- reaction MoCp2* → Mo(Cp)* + (Cp)* on Mo(111): r²SCAN+rVV10//rev-vdW-DF2 (remark: the same calculation in rev-vdW-DF2 missed its lab check) ETS − EIS, with the adsorbed reactant as initial state 0.53 eV
- RuO(acac)(ad) → Ru(acac)(ad) + O(ad) on ruthenium (10-15), acac: acetylacetonate: rev-vdW-DF2 (remark: this method missed its lab check) ETS − EIS, with the adsorbed reactant as initial state 0.66 eV
- CCCCC* dissociation into CCC* and C2* on Ir(211): optB88-vdW//rev-vdW-DF2 (remark: the same calculation in rev-vdW-DF2 missed its lab check) ETS − EIS, with the adsorbed reactant as initial state 1.34 eV
- dissociation of adsorbed AlHBr2 into adsorbed AlHBr and Br on W(110): optB88-vdW//rev-vdW-DF2 (remark: the same calculation in rev-vdW-DF2 missed its lab check; the saddle is mainly another motion than the bond's breaking) ETS − EIS, with the adsorbed reactant as initial state 0.02 eV, ETS − E(gas-phase reactant) -2.88 eV
- reaction Ti(NH3)(Cp)* → Ti(NH3)* + (Cp)* on N/Ti-terminated TiN(100): RPBE//rev-vdW-DF2 ETS − EIS, with the adsorbed reactant as initial state 1.84 eV
- bond scission in SiH4* yielding SiH3* + H* on TiSi2(111) (Strukturbericht C54, Si-terminated, 8.8 preadsorbed Si* per nm²), 1.36 nm² cell: RPBE//rev-vdW-DF2 (remark: the reactant is unbound in this method, so this means little) ETS − EIS, with the adsorbed reactant as initial state 0.98 eV
- SiOC(CF3)(CHC(CF3)(O))* dissociation to Si* + hfac* on the (211) facet of rhodium, hfac: hexafluoroacetylacetonate: rev-vdW-DF2 (remark: this method missed its lab check; the barrier may be too low, as DFT didn't follow the whole path) ETS − EIS, with the adsorbed reactant as initial state 1.13 eV
- F loss from SiClF3* to give SiClF2* and F* on the Si-terminated (10-11) facet of hexagonal-phase MoSi2: r²SCAN+rVV10//rev-vdW-DF2 (remark: the same calculation in rev-vdW-DF2 missed its lab check) ETS − EIS, with the adsorbed reactant as initial state 1.03 eV, ETS − E(gas-phase reactant) 0.73 eV
- dissociation of adsorbed CH3N(CH)CHCH(O)N(CH3)CH3 into adsorbed CH3N(C)CHCH(O)N(CH3)CH3 and H on Co(0001): rev-vdW-DF2 (remark: this method missed its lab check) ETS − EIS, with the adsorbed reactant as initial state 0.42 eV
- hfac ligand transfer from SiH2OC(CF3)(CHC(CF3)(O))* to the Cu(111) surface to give SiH2*, hfac: hexafluoroacetylacetonate: RPBE//rev-vdW-DF2 (remark: the top lies below the separated reactants or products) ETS − EIS, with the adsorbed reactant as initial state 0.71 eV
- splitting of SiI3N(CH3)2* into N(CH3)2* and SiI3* on the NbSi2(10-12) surface with silicon as the outermost layer: RPBE//rev-vdW-DF2 (remark: only an estimate, as no saddle converged; further bonds break past the saddle; the reactant is unbound in this method, so this means little) ETS − EIS, with the adsorbed reactant as initial state 0.20 eV
- the reaction AlH2Cl* → AlH2* + Cl* on Al-terminated θ-CuAl2(001): r²SCAN+rVV10//rev-vdW-DF2 (remark: the same calculation in rev-vdW-DF2 missed its lab check) ETS − EIS, with the adsorbed reactant as initial state 0.47 eV, ETS − E(gas-phase reactant) -1.60 eV
- reaction AlH(N(CH3)3)* → Al(N(CH3)3)* + H* on Al-terminated γ-TiAl(110): rev-vdW-DF2 (remark: this method missed its lab check) ETS − EIS, with the adsorbed reactant as initial state 0.20 eV
- reaction Ta((CH3)3CN)(N(CH3)2)2* → Ta((CH3)3CN)(N(CH3)2)* + N(CH3)2* on Si-terminated TaSi2(10-12): r²SCAN+rVV10//rev-vdW-DF2 (remark: the same calculation in rev-vdW-DF2 missed its lab check; the barrier may be too low, as DFT didn't follow the whole path) ETS − EIS, with the adsorbed reactant as initial state 0.07 eV
- the reaction CHC* → C2* + H* on Ni/Si-terminated NiSi(010) (axes b < a < c): rev-vdW-DF2 (remark: this method missed its lab check; the surface itself rearranges) ETS − EIS, with the adsorbed reactant as initial state 1.04 eV
- scission of SiCl2* into SiCl* and Cl* on Si-terminated MnP-type RhSi(011) (cell axes ordered b < a < c): rev-vdW-DF2 (remark: this method missed its lab check) ETS − EIS, with the adsorbed reactant as initial state 0.29 eV, ETS − E(gas-phase reactant) -2.42 eV